Computed values

Within r2SCAN+rVV10, La6P2NTe3 in #12 is found to have a volume-specific absorption cross-section σ_abs/V of a small sphere in H₂O (400–700 nm) of 7.6 μm²/μm³ and a volume-specific absorption cross-section σ_abs/V of a small sphere in H₂O (700–1350 nm) of 14 μm²/μm³.
Within DFT (r2SCAN), intermetallic TaNb14Rh in #65 is found to have a volume-specific absorption cross-section σ_abs/V of a small sphere in H₂O (400–700 nm) of 13 μm²/μm³ and a volume-specific absorption cross-section σ_abs/V of a small sphere in H₂O (700–1350 nm) of 3.5 μm²/μm³.
Within DFT (r2SCAN), intermetallic MgAu8In2 in #12 is found to have a volume-specific absorption cross-section σ_abs/V of a small sphere in H₂O (400–700 nm) of 18 μm²/μm³ and a volume-specific absorption cross-section σ_abs/V of a small sphere in H₂O (700–1350 nm) of 2.4 μm²/μm³.
Within DFT (r2SCAN), TiCuNaSeS2 in #63 is found to have a volume-specific absorption cross-section σ_abs/V of a small sphere in H₂O (400–700 nm) of 18 μm²/μm³ and a volume-specific absorption cross-section σ_abs/V of a small sphere in H₂O (700–1350 nm) of 4.0 μm²/μm³.
the strontium tin bismuth nitride Sr2SnBiN in #123 was studied in r2SCAN+rVV10, where its volume-specific absorption cross-section σ_abs/V of a small sphere in H₂O (400–700 nm) equals 27 μm²/μm³ and its volume-specific absorption cross-section σ_abs/V of a small sphere in H₂O (700–1350 nm) equals 6.8 μm²/μm³.
Within DFT (r2SCAN), intermetallic LaAu2In4 in #62 is found to have a volume-specific absorption cross-section σ_abs/V of a small sphere in H₂O (400–700 nm) of 12 μm²/μm³ and a volume-specific absorption cross-section σ_abs/V of a small sphere in H₂O (700–1350 nm) of 3.7 μm²/μm³.
ordered SnAs0.2P0.8 in #71 was studied in DFT (r2SCAN), where its volume-specific absorption cross-section σ_abs/V of a small sphere in H₂O (400–700 nm) equals 7.5 μm²/μm³ and its volume-specific absorption cross-section σ_abs/V of a small sphere in H₂O (700–1350 nm) equals 6.1 μm²/μm³.
Within DFT (r2SCAN), the zinc aluminum sulfide Zn3Al9S16 in #160 is found to have a volume-specific absorption cross-section σ_abs/V of a small sphere in H₂O (400–700 nm) of 0.74 μm²/μm³ and a volume-specific absorption cross-section σ_abs/V of a small sphere in H₂O (700–1350 nm) of 3.7 μm²/μm³.